Calculated properties

According to r2SCAN, trigonal K3Ta2As4O12Cl (space group P-3, trigonal) has a modulus of rigidity of 22 GPa and a Young modulus of 50 GPa.
At the r2SCAN+rVV10 level, monoclinic Nb3SeS3 (space group P2_1/m, monoclinic) shows a modulus of rigidity of 53 GPa and a Young modulus of 135 GPa.
According to PBEsol, triclinic K2Ni3O7 (space group P-1, triclinic) has a modulus of rigidity of 29 GPa and a Young modulus of 79 GPa.
According to r2SCAN+U+rVV10, triclinic Mn2Si4O11 (space group P-1, triclinic) has a modulus of rigidity of 29 GPa and a Young modulus of 76 GPa.
At the r2SCAN+U level, monoclinic Ca5V2O10 (space group P2_1/c, monoclinic) shows a modulus of rigidity of 34 GPa and a Young modulus of 88 GPa.
According to r2SCAN+U, Cs2CrO4 (space group Pnma) has a modulus of rigidity of 12 GPa and a Young modulus of 31 GPa.
According to r2SCAN, Ba3SrZr2Nb2O12 (space group R-3) has a modulus of rigidity of 41 GPa and a Young modulus of 109 GPa.
According to r2SCAN+rVV10, hexagonal NaCuTe (space group P6_3/mmc, hexagonal) has a modulus of rigidity of 22 GPa and a Young modulus of 55 GPa.
At the r2SCAN+U level, tetragonal Sr2VO4 (space group I4/mmm, tetragonal) shows a modulus of rigidity of 78 GPa and a Young modulus of 196 GPa.
According to r2SCAN, tetragonal V3W13SnAs (space group I4mm, tetragonal) has a modulus of rigidity of 111 GPa and a Young modulus of 284 GPa.
At the r2SCAN+rVV10 level, trigonal Mg2V2O7 (space group P-3, trigonal) shows a modulus of rigidity of 55 GPa and a Young modulus of 130 GPa.
At the LDA level, orthorhombic Zr6Al4N3 (space group Cmcm, orthorhombic) shows a modulus of rigidity of 94 GPa and a Young modulus of 236 GPa.
According to r2SCAN, tetragonal Mg8TiHg7 (space group P4mm, tetragonal) has a modulus of rigidity of 18 GPa and a Young modulus of 50 GPa.
At the r2SCAN level, cubic NaCa3SiS3 (space group I-43m, cubic) shows a modulus of rigidity of 28 GPa and a Young modulus of 69 GPa.
At the r2SCAN level, orthorhombic WTcIr2 (space group Cmcm, orthorhombic) shows a modulus of rigidity of 223 GPa and a Young modulus of 556 GPa.
According to r2SCAN, trigonal AlSi4C4N (space group P3m1, trigonal) has a modulus of rigidity of 181 GPa and a Young modulus of 428 GPa.
At the r2SCAN+rVV10 level, monoclinic SrP3 (space group C2/m, monoclinic) shows a modulus of rigidity of 29 GPa and a Young modulus of 74 GPa.
At the r2SCAN level, Chevrel-phase PrMo6S8 shows a modulus of rigidity of 48 GPa and a Young modulus of 122 GPa.
At the r2SCAN level, LaCoSi3 (space group I4mm) shows a modulus of rigidity of 76 GPa and a Young modulus of 188 GPa.
According to r2SCAN, Be4Zn2As2Te3 (space group I-4m2) has a modulus of rigidity of 45 GPa and a Young modulus of 109 GPa.
According to r2SCAN, tetragonal LaThCN (space group P4/nmm, tetragonal) has a modulus of rigidity of 70 GPa and a Young modulus of 178 GPa.
At the r2SCAN level, NaCa3GeSe3 (space group I-43m) shows a modulus of rigidity of 22 GPa and a Young modulus of 55 GPa.
According to r2SCAN, tetragonal Zr4NbN5 (space group I4/mmm, tetragonal) has a modulus of rigidity of 154 GPa and a Young modulus of 388 GPa.
According to r2SCAN, triclinic Y8O10(O2)F2 (space group P-1, triclinic) has a modulus of rigidity of 66 GPa and a Young modulus of 171 GPa.